Computed values

rev-vdW-DF2 run on Te4BiAs3Cl4 [Cm] (remark: doubtful: it includes the strain energy of another functional's geometry) finished: energy of mixing from TeAsCl and TeBiCl in the P63mc structure = 13.09 meV/atom